Calculated properties

r²SCAN gives orthorhombic barium zinc sulfide Ba2ZnS3(102) in Pnma an E_surf of 0.61 J/m2.
r²SCAN predicts that Zn4Ta2O9 in Pbcn has an elastic shear modulus of 56 GPa and an E of 151 GPa.
r²SCAN predicts that VWO4 in Pbcn has an elongation of the equilibrium morphology of 1.07, a Wulff-shape surface energy Σγ_hkl A_hkl/ΣA_hkl of 1.31 J/m2, an energy of formation of a 5 nm nanocrystal of -2.295 eV atom⁻¹ and a Wulff shape sphericity Ψ of 0.94.
HSE predicts that hexagonal barium tantalum oxide Ba5Ta4O15 in P63mc has a calculated direct gap E_g^dir of 4.44 eV, a density of 7.82 g/cm3 and a decomposition energy (negative if stable) of 22 meV/atom.
r²SCAN predicts that rhombohedral GaAlSeS in R3m has a ΔE_f of -0.85 eV atom⁻¹.
r²SCAN gives triclinic sodium manganese tungsten oxide NaMnW2O8 in P-1 a bulk modulus B_0 of 93 GPa.
r2SCAN+rVV10 gives CrB2O6 in I-42m a ΔE_f of -2.06 eV atom⁻¹.
r2SCAN+U predicts that monoclinic KLiCu2Si4O12 in C2/m has a ΔE_f of -2.36 eV atom⁻¹.